First-principles data

Within r2SCAN on r2SCAN+rVV10 geometries, a surface Zn atom (bonded to 2 O and F, and to 2 F of the adsorbate; 2.5 Å below the adsorbate-free surface's top heavy atom) beside reacted NF3 (split into NO (with O from the slab, with no bond to the surface) and 3 × F (on Zn)) on fluorinated wurtzite ZnO(10-10), with 11.9 F per nm² (coverage 0.75 per nm²) (remark: the surface is metastable, as it has a lower form; other products may be lower) is found to have a Zn Bader charge (ground state) of 1.39 e and a QTAIM charge of Zn in the presence of the core hole, including the hole's charge of 1.99 e.